Simulation summary

DD-RSH-CAM run on Ca₄Al₂Si₂O₁₁ (space group Cc) finished: calculated band gap = 8.4 eV
HSE06+D3 run on Li₂InAlTe₄ (space group I4̄) finished: calculated band gap = 2.5 eV